Q: What does EV93 give for a slab model of the (100) surface of ZnSr₂PAs (~14 Å thick, indexed on the ordered crystal's axes, outermost P replaced by Sb)?
A: The vacuum work function is 2.87 eV.

Task: estimate the PBEsol result for Sn₄NiLa₂ (space group #38).
Answer: calculated E_g 0.00 eV

Task: estimate the r²SCAN result for the (11-20) face of Hf₂S (space group #194) (10.0 Å thick).
Answer: vacuum work function 3.38 eV

Task: estimate the r²SCAN result for the (11-20) face of ordered In₀.₆Al₀.₄P₀.₂Sb₀.₈ (space group #160) (6.6 Å thick).
Answer: E_vac − E_VBM 5.11 eV

Q: What does SG4 give for As substituting for Pb in Yb2Au2Pb (space group P4/mbm) (1 in 6) (remark: doubtful: it includes the strain energy of another functional's geometry)?
A: The energy of substitution is -0.23 eV.

Q: What does r²SCAN give for Pb substituting for B in BN (space group F-43m) (1 in 27)?
A: The energy of substitution is 16.86 eV.

Task: estimate the r²SCAN result for Co substituting for Ag in LaAgCdP2 (space group P3m1) (1 in 9).
Answer: energy of substitution 0.29 eV

Q: What does PBEsol give for palladosilicide (Pd₂Si)?
A: The E_f is -0.76 eV/atom.
Experimentally, it has a formation enthalpy of -240.2 kJ/mol.

Q: What does MACE-MPA-0 (machine-learned potential) give for Sr₂NaO₆I (space group #225)?
A: The polycrystalline longitudinal elastic wave velocity v_l is 5.394 km/s, the polycrystalline shear wave velocity is 3.156 km/s and the Debye temperature from elastic constants is 433.6 K.

Q: What does HSE06 give for Bi₂Si₃O₉ (space group #176) (remark: doubtful: it includes the strain energy of another functional's geometry)?
A: The E_f is -2.37 eV/atom.

Q: What does MACE-MPA-0 (machine-learned potential) give for the (10-10) face of CoIr₅ (space group #189) (8.1 Å thick) (remark: not the ground state)?
A: The surface formation energy is 2.80 J m-2.

Q: What does PBE0+SOC give for BeCs₄AsP (space group #160)?
A: The polycrystalline shear wave velocity is 1.325 km/s and the Debye temperature from elastic constants is 126.6 K.

Q: What does r²SCAN give for GaZn₂Ru₄Ge (space group #123)?
A: The lattice constant a is 4.229 Å and the c lattice constant is 5.983 Å.

Task: estimate the r²SCAN result for Cu₈FeBe₇ (space group #65) (intermediate pair configuration).
Answer: closest separation of the Fe atom pair 3.796 Å

Task: estimate the LDA result for the point defect Br_S (next to 2 Mo and 1 Ta) in MoNbTa₂S₈ (space group #25) (1/16 substitution).
Answer: density of states within about 0.4 eV of the Fermi energy 0.466 states/eV per atom

Q: What does PBEsol give for Mg4In4Ga (space group Cm)?
A: The mean atomic volume is 22.3 Å³ per atom.

Task: estimate the LDA result for the (001) face of TaZrSi (space group #139) (21.9 Å thick).
Answer: density of states within about 0.2 eV of the Fermi energy 0.652 states/eV per atom

Task: estimate the r2SCAN+D3(BJ) result for the point defect Cl_Te (site 2 of 2) in ordered MoS₁.₂₅Se₀.₂₅Te₀.₅ (space group #6) (1/4 substitution).
Answer: lattice constant a 5.626 Å, cell parameter along the b axis 3.251 Å, c lattice constant 12.93 Å, average bond length at the dopant site (3 nearest neighbors) 2.518 Å and change in average atomic volume -1.736 %

Q: What does HSE12s give for the (001) face of KNO₂ (space group #14) (10.1 Å thick)?
A: The calculated E_g is 4.85 eV.

Q: What does LDA give for the (110) face of Sn₃InSe₄ (space group #123) (8.9 Å thick)?
A: The density of states within about 0.2 eV of the Fermi energy is 0.207 states/eV per atom.

Q: What does r²SCAN give for the point defect Hᵢ[0] in CoIr₂Mo (space group #139) (supercell of 32 atoms)?
A: The density of states within about 0.4 eV of the Fermi energy is 0.618 states/eV per atom, the spin polarization near the Fermi level is -16.15 %, the net spin magnetisation per cell is 14.66 Bohr magnetons and the highest spin moment of any atom is 1.779 Bohr magnetons.

Task: estimate the r²SCAN result for a neutral Co-on-Se antisite in shandite Co3Sn2Se2 (space group R-3m) (28-atom cell).
Answer: density of states within about 0.4 eV of the Fermi energy 0.404 states/eV per atom, spin polarization near the Fermi level -13.40 % and highest spin moment of any atom 2.035 Bohr magnetons

Q: What does PBEsol give for a (11-20) film of SrAl (about 9 Å thick)?
A: The vacuum work function is 3.21 eV.

Task: estimate the HISS result for the (11-20) face of NbTa₂ZrN₄ (space group #187) (4.5 Å thick).
Answer: vacuum work function 4.07 eV

Task: estimate the r²SCAN result for IrRu₄ (space group #187).
Answer: density of states within about 0.4 eV of the Fermi energy 0.804 states/eV per atom

Task: estimate the r2SCAN+D3(BJ)-ATM result for a two-dimensional (2D) nanosheet of BiSb₃Se₄Te₂ (space group #8) (2 ML) (remark: doubtful).
Answer: E_vac − E_VBM 5.51 eV

Q: What does MACE-MPA-0 (machine-learned potential) give for the (101) surface of U2N2Te (space group I4/mmm) (3.7 Å film)?
A: The surface formation energy is 0.96 J m-2.

Q: What does r²SCAN give for the (010) face of GeSiCSn (space group #25) (16.9 Å thick) (remark: doubtful)?
A: The density of states within about 0.2 eV of the Fermi energy is 0.234 states/eV per atom.

Q: What does PBEsol give for the point defect V_Te[0] (site 3 of 3) in ordered Hg₀.₅Zn₀.₅S₀.₅Te₀.₅ (space group #156) (supercell of 36 atoms)?
A: The calculated largest gap near E_F is 0.436 eV and the calculated ε(lowest unoccupied) − ε(highest occupied) is 0.436 eV.

Task: estimate the PBEsol result for a neutral O interstitial in Ti5V8 (space group R-3m) (52-atom cell).
Answer: density of states within about 0.4 eV of the Fermi energy 1.444 states/eV per atom

Task: estimate the PBEsol result for the (100) face of AuWTa (space group #129) (4.9 Å thick).
Answer: vacuum work function 4.15 eV

Q: What does HSE06 give for the (010) surface of SrPd2Al (space group Pmmn) (6.9 Å film)?
A: The vacuum work function is 3.44 eV.